Calculated properties

| Crystal | Symmetry | Case | Theory | Remark | Result |
|---|---|---|---|---|---|
| Ba3As2Sb | P-62m | - | PET-OMAD-S (machine-learned potential) | - | C44 17.09 GPa; Poisson's ratio (Voigt–Reuss–Hill average) 0.300; longitudinal wave speed cL in a polycrystal 3.160 km s⁻¹; polycrystalline transverse sound velocity 1.689 km s⁻¹; θD^el 168.3 K |
| Co2Al3 | I4/mmm | (001) surface, 14.1 Å film | v2-sregTM | - | density of electronic states g(E) within roughly 0.2 eV on either side of the Fermi level 0.276 states/eV per atom; degree of spin polarisation around EF 62.97 %; largest atomic spin magnetic moment 0.717 Bohr magnetons |
| alpha-TiCu4 | - | Mo_Ti defect, 1 out of 6 | DFT-PBEsol | doubtful: it relaxed to a cell whose proportions differ from the given one's by over 8% | energy of substitution 2.10 eV |
| Mn4FeAl5 | P4/mmm | - | DFT-r2SCAN | - | magnetic moment per atom 1.04 μB per atom |
| tungsten tetrachloride | C2/m | V_W× defect, 40-site supercell | DFT-HSE06 | - | total magnetization of the cell 0.000 Bohr magnetons; largest atomic spin magnetic moment 0.323 Bohr magnetons |
| Cu2HgGeSSe3 | Cm | (010) surface, 4.0 Å film | DFT-r2SCAN | - | mean NN distance 2.290 Å; film thickness t from the outermost nuclear positions 3.962 Å; minimum atomic pair distance r_min 2.202 Å |
| Li1 Se2 Tl1 Zn1 | C2/m | (0 1 0) face, 8.3 Å slab | DFT-HSE06 | - | theoretical energy gap 2.74 eV |
| ordered Ga0.5Al0.5Sb | R3m | V_Al× defect (site 2 of 2), 32-site supercell | DFT-PBEsol | - | theoretical energy gap between occupied and unoccupied states 0.000 eV |
| Nb1 Te5 | Cmcm | - | DFT (LDA) | - | density of electronic states g(E) within roughly 0.4 eV on either side of the Fermi level 0.495 states/eV per atom |
| cubic perovskite barium zirconate | - | Sc_Ba defect, 1 out of 8 | BEEF-vdW | doubtful: it includes the strain energy of another functional's geometry | energy of substitution 2.49 eV |
| zircon (ZrSiO4) | - | C_O defect, 1 out of 24 | WC | doubtful: it includes the strain energy of another functional's geometry | energy of substitution 8.91 eV |
| In2 Ir1 O6 | Pnnm | (0 0 1) face, 17.4 Å slab | DFT (LDA) | - | vacuum work function 5.26 eV |